{"compound": "wurtzite AlN", "space_group": "P63mc", "system": "Li on Al's site, neutral, 2 unpaired electrons", "method": "r²SCAN", "remark": "rough, as its electronic state depends on the k-points", "distance from Li to N (the 2 nearest N) [Å]": 1.93, "stretching force constant between Li and N (the 2 nearest N) [eV/Å²]": 3.1, "distance from Li to N (the 3rd nearest N) [Å]": 2.16, "stretching force constant between Li and N (the 3rd nearest N) [eV/Å²]": 0.7, "distance from Li to N (the 4th nearest N) [Å]": 2.22, "stretching force constant between Li and N (the 4th nearest N) [eV/Å²]": 0.2}